DFT results

1. amorphous In17Sb12Te63Se8: r²SCAN with HSE06's shift (remark: a learned potential made the glass) index of refraction (n) for 1550 nm light 4.252
2. amorphous Se81Si19: r²SCAN with HSE06's shift (remark: a learned potential made the glass) index of refraction (n) for 1550 nm light 2.318
3. amorphous As18Ge32Se22Te28: r²SCAN with HSE06's shift (remark: a learned potential made the glass) index of refraction (n) for 1550 nm light 3.848
4. amorphous Te0.6Ga0.3Ge0.1: r²SCAN with HSE06's shift (remark: a learned potential made the glass) index of refraction (n) for 1550 nm light 3.902
5. amorphous Ag25Ge9Te66: r²SCAN with HSE06's shift (remark: a learned potential made the glass) index of refraction (n) for 1550 nm light 5.129
6. amorphous In8S31Se61: r²SCAN with HSE06's shift (remark: a learned potential made the glass) index of refraction (n) for 1550 nm light 2.542
7. amorphous Ge15Sb12Se54Si19: r²SCAN with HSE06's shift (remark: a learned potential made the glass) index of refraction (n) for 1550 nm light 2.781
8. amorphous As28Ge37S30Te5: r²SCAN with HSE06's shift (remark: a learned potential made the glass) index of refraction (n) for 1550 nm light 3.612
9. amorphous Sb58Se15Te27: r²SCAN with HSE06's shift (remark: a learned potential made the glass) index of refraction (n) for 1550 nm light 5.264
10. amorphous Ge21Te74Se5: r²SCAN with HSE06's shift (remark: a learned potential made the glass) index of refraction (n) for 1550 nm light 4.498
11. amorphous Ge38Se37Si25: r²SCAN with HSE06's shift (remark: a learned potential made the glass) index of refraction (n) for 1550 nm light 3.393
12. amorphous Ge35Se19Te46: r²SCAN with HSE06's shift (remark: a learned potential made the glass) index of refraction (n) for 1550 nm light 3.853
13. amorphous S62Sb38: r²SCAN with HSE06's shift (remark: a learned potential made the glass) index of refraction (n) for 1550 nm light 2.701
14. amorphous Ga30Ge14Te56: r²SCAN with HSE06's shift (remark: a learned potential made the glass) index of refraction (n) for 1550 nm light 3.754
15. amorphous As35Ge31Se34: r²SCAN with HSE06's shift (remark: a learned potential made the glass) index of refraction (n) for 1550 nm light 3.704
16. amorphous In14Sb5Te81: r²SCAN with HSE06's shift (remark: a learned potential made the glass) index of refraction (n) for 1550 nm light 4.774
17. amorphous As39Ge17Sb11Se33: r²SCAN with HSE06's shift (remark: a learned potential made the glass) index of refraction (n) for 1550 nm light 3.586
18. amorphous Ge35S50Te15: r²SCAN with HSE06's shift (remark: a learned potential made the glass) index of refraction (n) for 1550 nm light 2.512
19. amorphous Ga17Se59Te24: r²SCAN with HSE06's shift (remark: a learned potential made the glass) index of refraction (n) for 1550 nm light 3.315
20. amorphous Sb45Si15Te40: r²SCAN with HSE06's shift (remark: a learned potential made the glass) index of refraction (n) for 1550 nm light 4.868
21. amorphous Ga30Si11Te59: r²SCAN with HSE06's shift (remark: a learned potential made the glass) index of refraction (n) for 1550 nm light 3.085
22. amorphous As38Sb21Se14Te27: r²SCAN with HSE06's shift (remark: a learned potential made the glass) index of refraction (n) for 1550 nm light 4.361
23. amorphous Ge11Sb17Si6Te66: r²SCAN with HSE06's shift (remark: a learned potential made the glass) index of refraction (n) for 1550 nm light 4.421
24. amorphous Sb40Ge24Te36: r²SCAN with HSE06's shift (remark: a learned potential made the glass) index of refraction (n) for 1550 nm light 5.725